Calculated properties

When the reaction GaCl3(g) → GaCl2* + Cl* (dissociative adsorption; GaCl2 goes to the P atom and Cl to the In atom) at two bonded surface atoms (bare In and bare P) on InP (111)A (clean, 2x2 reconstruction) (1.80 nm² cell) is calculated with r2SCAN+rVV10, the zero-point correction to the activation barrier (from the adsorbed state) is -0.01 eV, the zero-point correction to the transition-state energy (relative to the separated reactants) is 0.01 eV and the zero-point correction to the adsorption energy before reaction is 0.03 eV.

When the Ge_In–Mg_In pair in bixbyite indium oxide (charge 0, on the In site with 6 O at 2.18 Å and the In site with 6 O at 2.13 to 2.23 Å, atom: Mg with 6 O at 2.06 to 2.38 Å, part of the defect) is calculated with PBEsol ΔSCF on r2SCAN geometries (remark: such values missed their lab check, which had only other elements; the frozen core may make Mg's shifts 10 to 20% too large), the core-level Mg 2p binding-energy shift (relative to Mg on In's site at charge -1) is 0.52 eV.

We ran LAK on r2SCAN geometries on a Ga atom (neighbours O at 1.88, 1.89, 1.91 and 2.34 Å; H at 1.58 Å; nearest metal Zn at 2.75 Å; 1.58 Å from the defect) at interstitial H (charge -1; as H on metal; nearest metals Ga at 1.6 Å, Zn at 1.9 Å, Ga at 3.0 Å, Ga at 3.3 Å and Ga at 3.6 Å) in a-Ga-Zn-O (cation ratio Ga:Zn = 2:1) (remark: such values missed their lab check; a learned potential made the glass; usually not the lowest form at this charge; includes a lasting rearrangement of the glass) and found that its quadrupole coupling C_Q of ⁷¹Ga is -15.9 MHz and its field-gradient asymmetry η is 0.73.

When AlP (F-43m) with 6.25% of the P atoms replaced by S (1.5×10²¹ cm⁻³) (periodic array of neutral dopants, at the undoped r2SCAN lattice, no spin-orbit coupling) is calculated with TASK on r2SCAN geometries (remark: not checked against measurements), the shift on doping of the lowest level into which the conduction band edge splits is -0.274 eV, the spectral weight of the lowest level into which the conduction band edge splits is 33 %, the shift on doping of the second-lowest level into which the conduction band edge splits is -0.047 eV and the spectral weight of the second-lowest level into which the conduction band edge splits is 67 %.

We ran binary-encounter-Bethe (BEB) theory on G0W0 levels//ωB97X-D3(BJ) on gaseous ScCl2(NiPr2) (name: dichloro(diisopropylamido)scandium) (remark: not checked against measurements) and found that its peak total electron-impact ionization cross section is 30.1 Å² and its electron energy at the peak of the ionization cross section is 72 eV.

We ran r2SCAN with a full core hole on an O atom (neighbours In at 2.22 Å (which has 6 O), In at 2.22 Å (5 O), In at 2.25 Å (6 O), In at 2.29 Å (5 O); 2.43 Å from the defect) at an O vacancy (charge +2; the missing O was bonded to 3 In; nearest metals In at 2.3 Å, In at 2.4 Å, In at 2.4 Å, In at 3.2 Å and In at 3.5 Å) in a-In-Zn-O (cation ratio In:Zn = 5:1) (remark: such values missed their lab check; a learned potential made the glass) and found that its shift of the onset of the O K-edge absorption (relative to the same atom without the defect) is 0.13 eV and its shift of the centroid of the O K-edge absorption (relative to the same atom without the defect) is 0.08 eV.

When the reaction SiH3* → SiH2* + H* (further dissociation; following SiH3(NiPr2) → SiH3* + NiPr2*; the grafted Si is bonded to one O of the surface) on bare monoclinic HfO2(-111) (1.31 nm² cell) is calculated with transition-state theory on RPBE//r2SCAN+rVV10 (remark: not checked against measurements), the log10 of the rate constant of crossing the barrier in s⁻¹ (100 °C) is -1.9, the log10 of the rate constant of crossing the barrier in s⁻¹ (200 °C) is 1.0, the log10 of the rate constant of crossing the barrier in s⁻¹ (300 °C) is 2.9 and the log10 of the rate constant of crossing the barrier in s⁻¹ (400 °C) is 4.2.

When dissociation of adsorbed Al(CH₃)F into Al(CH₃)* and F* on Al-terminated NiAl(100) is calculated with RPBE//rev-vdW-DF2 (remark: this method puts whole depositions too far uphill), the reaction energy (each species adsorbed separately) is -0.53 eV.

We ran harmonic transition-state theory on optB88-vdW//rev-vdW-DF2 on the reaction Sc(Me-amd)Cp2* → Sc(CH3NC(CH3)NCH2)Cp2* + H* on Sc/Si-terminated ScSi(010) (axes c < a < b) (Me-amd: N,N'-dimethylacetamidinate) (remark: the same calculation in rev-vdW-DF2 missed its lab check on barriers; further bonds break past the saddle) and found that its log10 of the reaction probability per collision from the gas (300 °C) is 0.0.

When an ordered monolayer of the phosphonic acid C12H11O3P (R-PO(OH)2 → RPO3H* + ½ H2, R = biphenyl-4-yl) on adsorbate-free Al(111) surface (4.15 molecules per nm², 2 per cell) is calculated with rev-vdW-DF2 (remark: this kind of calculation missed its lab check; such changes were mostly too negative; a thicker slab binds a little more weakly; a proton has passed between the heads, so the equation gives their average form), the change in work function on coating is -1.79 eV.

We ran GGA-PBEsol on Cr/Hf(0001) (single adatom, B step, triangular microfacet) (remark: the same calculation in r2SCAN+rVV10 missed its lab check on barriers) and found that its hopping barrier on the upper terrace is 0.053 eV, its hopping barrier along the step's foot is 0.126 eV, its barrier for descending the step by a hop, from its upper edge is 1.077 eV, its Ehrlich-Schwoebel barrier by a hop (descent saddle less terrace saddle) is 1.089 eV, its barrier for descending the step by exchange, from its upper edge is 0.470 eV and its Ehrlich-Schwoebel barrier by exchange (descent saddle less terrace saddle) is 0.482 eV.

We ran GGA-PBEsol on Ag-vacancy-assisted migration of Ag-site Pt in silver (Ag) (path: the lowest for long-range travel) (remark: a rival form or path lies close; this method missed its lab check) and found that its lowest principal value of the saddle's elastic dipole less the ground state's orientation average (positive if it expands the crystal) is -0.9 eV, its middle principal value of the saddle's elastic dipole less the ground state's orientation average (positive if it expands the crystal) is 0.3 eV and its highest principal value of the saddle's elastic dipole less the ground state's orientation average (positive if it expands the crystal) is 6.8 eV.

We ran DD-RSH-CAM on a Pd_Al center in ordered In₀.₁₂₅Al₀.₈₇₅N (Cm, no. 8) (an ordered alloy, on the 2a site with 4 N neighbours at a mean 1.91 Å) (remark: less sure for a partly filled d or f shell) and found that its transition level above valence band (-2/-3) is 4.90 eV and its transition level below conduction band (-2/-3) is 0.31 eV.

We ran r²SCAN on a Ga atom (neighbours O at 1.83, 1.86 and 1.96 Å; nearest metal Ga at 2.72 Å; 2.26 Å from the defect) with the most spin in its sphere at an O vacancy holding one H (charge 0; as H on metal; the missing O was bonded to 2 Ga and 1 Zn; nearest metals Ga at 1.7 Å, Zn at 1.9 Å, Ga at 2.3 Å, Zn at 3.0 Å and In at 3.4 Å) in a-InGaZnO (In:Ga:Zn = 2:1:2) (remark: a learned potential made the glass; it may ionize in a larger cell; this form is never the stable one in HSE06) and found that its net s spin on the atom (in its PAW sphere) is 0.148 electrons, its net p spin on the atom (in its PAW sphere) is 0.115 electrons and its net d spin on the atom (in its PAW sphere) is -0.001 electrons.

When the band of the twist of CH2 bonded to two C (mixed with the bend of CH bonded to two C and Ir; the lower in wavenumber of 2 such; one mode per cell) at the reacting site after the step O-H* + Ir(MeCp)(chd) → O-Ir(chd)* + MeCpH (chd = 1,3-cyclohexadiene) on α-cristobalite SiO₂(101) slab bearing 4.9 single silanols (≡Si-OH) per square nanometer of surface (1.6 nm² cell) is calculated with rev-vdW-DF2 (remark: not checked against measurements; the product may have lower forms), the infrared intensity (per cell, field normal to the surface) is 0.1 km/mol.

When an ordered monolayer of the carboxylic acid C7H5F9O2 (R-COOH → RCOO* + ½ H2, R = 1H,1H,2H,2H-perfluorohexyl) on adsorbate-free Mo(110) surface (2.86 molecules per nm², 1 per cell) is calculated with BEEF-vdW on rev-vdW-DF2 geometries (remark: not checked against measurements), the work function of the uncoated surface is 4.79 eV.